- orthorhombic TaZr₂TiN₄ (#25): PBEsol lowest zone-centre optic mode frequency (negative when imaginary) 155.9 cm-1, dimensionless electron–phonon coupling λel-ph 0.437, conduction-electron mean free path at 300 K 6.466 nm
- tetragonal Mg₂SiGeAs₄ (#82): AM05 lowest zone-centre optic mode frequency (negative when imaginary) 70.40 cm-1
- trigonal RbKPtF₆ (#149): SOGGA lowest zone-centre optic mode frequency (negative when imaginary) -35.07 cm-1
- LaAlH6 (Fm-3m): r2SCAN lowest zone-centre optic mode frequency (negative when imaginary) -291.0 cm-1
- trigonal BaMgSbH (#156): PET-OMat-S (machine-learned potential) lowest zone-centre optic mode frequency (negative when imaginary) 81.17 cm-1
- hexagonal RbZnSb (#194): PBEsol lowest zone-centre optic mode frequency (negative when imaginary) 36.38 cm-1, Tr(κL)/3 at 300 K 2.480 W/mK, lattice thermal conductivity perpendicular to the c axis at 300 K 3.199 W/mK, lattice thermal conductivity in the c direction at 300 K 1.042 W/mK, direction-averaged lattice contribution to the thermal conductivity at 300 K with every element isotopically pure 2.533 W/mK
- Ti6N (P-31m), +0.5% biaxial strain in the (0001) plane: r2SCAN lowest zone-centre optic mode frequency (negative when imaginary) 172.3 cm-1
- CaLa2TiO6 (R3), on the lattice of CaLa2HfO6: PBEsol lowest zone-centre optic mode frequency (negative when imaginary) 104.1 cm-1, orientationally averaged electronic relative permittivity εr,∞ 4.905, n_avg (long-wavelength limit, mean over directions) 2.215, optical birefringence (extraordinary minus ordinary) -0.068
- orthorhombic ZrMo₂O₈ (#31): PBEsol lowest zone-centre optic mode frequency (negative when imaginary) 28.17 cm-1, orientationally averaged electronic relative permittivity εr,∞ 3.754, n_avg (long-wavelength limit, mean over directions) 1.937
- trigonal Ge₁₁C₅ (#156): PET-MAD-S 1.6 (machine-learned potential) lowest zone-centre optic mode frequency (negative when imaginary) -327.8 cm-1
- trigonal BaLaCu₂As₂ (#164): PBEsol lowest zone-centre optic mode frequency (negative when imaginary) 76.92 cm-1, basal-plane resistivity due to electron-phonon scattering at 300 K 53.70 micro-ohm cm, phonon-limited electrical resistivity ρc at 300 K 432.9 micro-ohm cm, dimensionless electron–phonon coupling λel-ph 0.415, conduction-electron mean free path at 300 K 3.521 nm
- Pb2Sn2SeTe3 (R3m), -0.5% biaxial strain in the (0001) plane: HSE06 lowest zone-centre optic mode frequency (negative when imaginary) 19.02 cm-1
- Ta2Nb2CN (P3m1), +2% biaxial strain in the (0001) plane, other dimensions held: PBEsol lowest zone-centre optic mode frequency (negative when imaginary) 68.67 cm-1
- orthorhombic Y₂Pt₂Ag (#71): PBEsol lowest zone-centre optic mode frequency (negative when imaginary) 65.00 cm-1, dimensionless electron–phonon coupling λel-ph 0.273, conduction-electron mean free path at 300 K 8.200 nm
- tetragonal In₄AlP₅ (#119): MACE-MPA-0+D3(BJ) (machine-learned potential) lowest zone-centre optic mode frequency (negative when imaginary) 56.49 cm-1
- antiperovskite Mg₃NAs (#221): PBEsol lowest zone-centre optic mode frequency (negative when imaginary) 141.7 cm-1
- hexagonal Ti₂AuNiAl₂ (#187): PBEsol lowest zone-centre optic mode frequency (negative when imaginary) 77.85 cm-1, basal-plane resistivity due to electron-phonon scattering at 300 K 115.4 micro-ohm cm, phonon-limited electrical resistivity ρc at 300 K 22.20 micro-ohm cm, dimensionless electron–phonon coupling λel-ph 0.665, conduction-electron mean free path at 300 K 2.138 nm
- trigonal La₃YO₆ (#156): PBEsol lowest zone-centre optic mode frequency (negative when imaginary) 65.78 cm-1
- trigonal LaYCu₂Ga₂ (#164): PET-MAD-S 1.6 (machine-learned potential) lowest zone-centre optic mode frequency (negative when imaginary) 53.04 cm-1
- hexagonal K₂AgAuTe₂ (#187): MACE-MPA-0 (machine-learned potential) lowest zone-centre optic mode frequency (negative when imaginary) 24.52 cm-1
- cubic Ni₂AuAg (#225), on the lattice of Ni2AuSn: GAM lowest zone-centre optic mode frequency (negative when imaginary) 129.8 cm-1
- NaGeCl3 (R3c), +1.5% biaxial strain in the (0001) plane: r2SCAN lowest zone-centre optic mode frequency (negative when imaginary) 38.50 cm-1, orientationally averaged electronic relative permittivity εr,∞ 2.657, n_avg (long-wavelength limit, mean over directions) 1.630, optical birefringence (extraordinary minus ordinary) -0.036
- monoclinic Ag₂Ga₂GeO₆ (#12), at 6 GPa: PBEsol lowest zone-centre optic mode frequency (negative when imaginary) 59.99 cm-1
- monoclinic AsO₂ (#15): r2SCAN lowest zone-centre optic mode frequency (negative when imaginary) 74.79 cm-1, Tr(κL)/3 at 300 K 7.092 W/mK, direction-averaged lattice contribution to the thermal conductivity at 300 K with every element isotopically pure 7.094 W/mK
- Pb2Cd2SSe3 (Pm): PBEsol lowest zone-centre optic mode frequency (negative when imaginary) 35.97 cm-1
- trigonal In₃AlAs₄ (#156), +1.5% biaxial strain in the (0001) plane, other dimensions held: PET-OMAD-S (machine-learned potential) lowest zone-centre optic mode frequency (negative when imaginary) 36.71 cm-1
- alpha-As, -1% uniaxial strain along [11-20]: r2SCAN+D3(BJ) lowest zone-centre optic mode frequency (negative when imaginary) 186.4 cm-1
- monoclinic Ag₁₀InSn (#12), +3% biaxial strain in the (001) plane: r2SCAN lowest zone-centre optic mode frequency (negative when imaginary) 29.88 cm-1
- rhombohedral PdPtH₆ (#148), -1.6% biaxial strain in the (10-10) plane: SevenNet-l3i5 (machine-learned potential) lowest zone-centre optic mode frequency (negative when imaginary) -438.4 cm-1
- tetragonal Ba₂RuRhPb₂ (#115): HSE06 lowest zone-centre optic mode frequency (negative when imaginary) 56.83 cm-1
- tetragonal Be₂SnSiAs₄ (#82), +1.6% biaxial strain in the (110) plane, other dimensions held: HSE06 lowest zone-centre optic mode frequency (negative when imaginary) 103.0 cm-1
- Mg3ZnS2Se2 (R3m): PBEsol lowest zone-centre optic mode frequency (negative when imaginary) 38.15 cm-1, orientationally averaged electronic relative permittivity εr,∞ 4.936, n_avg (long-wavelength limit, mean over directions) 2.222, optical birefringence (extraordinary minus ordinary) -0.031